* rhombohedral GaIn$_4$Te$_3$Se$_2$ (space group R3m, no. 160), (010) slab, 4.2 Å thin film: HSE06 (remark: doubtful) electron affinity 4.28 eV
* tetragonal ZnNiRhHf (space group I$\bar{4}$m2, no. 119), (100) slab, 4.0 Å thin film: r2SCAN specific surface energy 2.01 J/m^2
* tetragonal TaSiP (space group P4/nmm, no. 129): PBEsol lowest q = 0 optical phonon frequency ν$_{opt}$ (minus sign if imaginary) 96.38 cm⁻¹
* trigonal Pd$_2$TeSe$_6$ (space group P$\bar{3}$1m, no. 162), (0001) slab, 4.8 Å thin film: HISS electron affinity 4.92 eV
* monoclinic InTlRb$_2$O$_4$ (space group P2/m, no. 10), neutral indium vacancy (V$_{In}$), 32-atom cell, chemical potentials of the pure elements: WC (remark: doubtful: it includes the strain energy of another functional's geometry) defect formation enthalpy ΔH$_f$ 8.57 eV
* tetragonal NiRuScSi$_2$ (space group I$\bar{4}$m2, no. 119), neutral silicon antisite on the nickel site (Si$_{Ni}$), 25-atom cell, chemical potentials of the pure elements: r2SCAN+rVV10 defect formation enthalpy ΔH$_f$ 1.47 eV
* tetragonal Ir$_7$Fe (space group I4/mmm, no. 139), cobalt substituting for iron (Co$_{Fe}$), 1 in every 4 substituted: TM density of states within about 0.4 eV of the Fermi energy 0.933 states/eV per atom, spin polarization near the Fermi level 1.61 %, total magnetization of the cell 1.366 Bohr magnetons, largest atomic spin magnetic moment 2.909 Bohr magnetons
* monoclinic Ga$_4$B$_3$P$_7$ (space group Cm, no. 8), neutral phosphorus vacancy (V$_{P}$) (site 5 of 7), 42 atoms per supercell: PBEsol+D3 (remark: doubtful: the moment doesn't fit the electron count, so bands are partly filled on this k-mesh) calculated E$_{gap}$ (HOMO-LUMO) 0.000 eV
* MnGa12 (space group Im-3), Co substituting for Mn, 1 in 4: r2SCAN+rVV10 (remark: doubtful) density of states within about 0.4 eV of the Fermi energy 0.373 states/eV per atom, spin polarization near the Fermi level -8.79 %, total magnetization of the cell 7.008 Bohr magnetons, largest atomic spin magnetic moment 3.348 Bohr magnetons
* monoclinic Zn$_2$Cu$_2$Au$_2$Pd (space group C2/m, no. 12), (001) slab, 18.8 Å thin film: vdW-DF3-opt2 density of states within about 0.2 eV of the Fermi energy 0.285 states/eV per atom
* orthorhombic Co$_2$Cu$_4$Ba$_4$O$_4$SeS$_3$ (space group Amm2, no. 38): PBEsol cell volume per atom 16.6 Å3/atom
* tetragonal RuYSb$_2$ (space group P4/nmm, no. 129), (100) slab, 13.0 Å thin film: r2SCAN avg. NN distance r$_{NN}$ 2.769 Å, slab thickness between the outermost nuclei 11.66 Å, shortest nearest-neighbor distance 2.531 Å
* Ga$_2$TeS, 2D sheet: r2SCAN electron affinity 4.07 eV
* CaGe3 (space group I4/mmm), (101) surface, 12.6 Å film: PBEsol work function 4.14 eV
* rhombohedral Bi$_2$ScLaO$_6$ (space group R3, no. 146), silicon substituting for bismuth (Si$_{Bi}$) (site 2 of 2), 1 in every 6 substituted: r2SCAN (remark: doubtful) total magnetization of the cell 0.125 Bohr magnetons, largest atomic spin magnetic moment 0.004 Bohr magnetons
* rhombohedral IrCa$_2$Si (space group R3m, no. 160), neutral calcium vacancy (V$_{Ca}$) (site 2 of 2), 28-atom cell, chemical potentials of the pure elements: BEEF-vdW defect formation enthalpy ΔH$_f$ 2.24 eV